{"formula": "SnFeZr", "sg": "F-43m", "xc": "r2SCAN", "mean atomic volume [Å³/atom]": 21}
{"formula": "AlBePTe", "sg": "R3m", "case": "Si-for-P substitution", "xc": "the study of a defect (r2SCAN, against HSE06's band edges)", "defect formation energy for a midgap Fermi level, minimized over the allowed atomic chemical potentials [eV]": 0.84}